| formula | space group | system | theory | remark | result | experimental value |
|---|---|---|---|---|---|---|
| hexagonal cuprous phosphide | - | - | optB88-vdW | - | density of states within about 0.4 eV of the Fermi energy 0.153 states/eV per atom | - |
| TaWNi12Ga2 | I4/mmm | - | WC | - | computed band-gap energy 0.00 eV | - |
| Mn3Co | P4/mmm | - | GGA-PBEsol | doubtful | volume 11.0 Å3/atom | - |
| Ti2Ni12AlGa | I4/mmm | - | PET-OMat-S (machine-learned potential) | - | arithmetic mean of the Voigt and Reuss shear moduli 90.48 GPa; Young's modulus (Voigt–Reuss–Hill average) 233.6 GPa; max. Γ phonon freq. (computed cell) 326.2 cm⁻¹; ΔH_mix relative to TiNi6Ga (P4/mmm) and TiNi6Al (P4/mmm) 0.686 meV per atom; Poisson's ratio ν_H in the Hill approximation 0.291; longitudinal wave velocity of the polycrystalline aggregate 6.152 km/s | - |
| Y2IrRh | P4/mmm | neutral yttrium on the iridium site, 32-atom host supercell, chemical potentials taken from the elemental phases | r²SCAN | - | formation energy 2.85 eV | - |
| α-ruthenium tetraphosphide | - | (010) facet, 7.0 Å slab | HSEsol | - | computed direct band gap 0.830 eV | bulk RuP4 (r, CdP4 type, P21/c): band gap = 0.38 eV (powder, 300 to 500 K, thermal gap, twice the resistivity activation energy, resistivity vs temperature) |
| TiMo3S5Se3 | Cm | - | r²SCAN | - | density of states within about 0.4 eV of the Fermi energy 0.293 states/eV per atom | - |
| Ca2Pd3Ga | R-3m | Ta substituting for Ca, 6.25% Ta | GGA-PBEsol | - | density of states within about 0.4 eV of the Fermi energy 0.461 states/eV per atom | - |
| MgSn3Zn2O6 | Cm | neutral interstitial copper, 24-atom host supercell, chemical potentials taken from the elemental phases | r2SCAN+D3(BJ) | doubtful: a label or description may not fit the structure that was computed | formation energy 2.74 eV | - |
| La2Ir4InGa3 | P-4m2 | - | r²SCAN | - | lattice constant a 4.329 angstrom; unit-cell parameter c 10.48 angstrom | - |
| Co4NiCu | P3m1 | - | HSE | doubtful: the run may have ended in a false, metastable or unconverged electronic or spin state | magnetic moment 1.32 Bohr magnetons per atom | - |
| Au3In4Bi3 | P3m1 | (11-20) facet, 6.7 Å slab | HSE | doubtful: it includes the strain energy of another functional's geometry | surface energy γ 0.34 J/m^2 | - |
| In6N2PAs3 | P1 | neutral P-on-N antisite (site 2 of 2), 24-atom cell | HSE | - | computed HOMO-LUMO energy gap ΔE_HL 0.110 eV | - |
| InSnBi | P3m1 | (11-20) facet, 3.4 Å slab | r²SCAN | doubtful | density of states within about 0.2 eV of the Fermi energy 0.486 states/eV per atom | - |
| Nb12Cu3Pb | Fm-3 | - | r²SCAN | - | volume 17.3 Å3/atom | - |
| SrNi4In2 | I4/mcm | Sn substituting for In, 1 in 8 | r²SCAN | - | density of states within about 0.4 eV of the Fermi energy 0.874 states/eV per atom | - |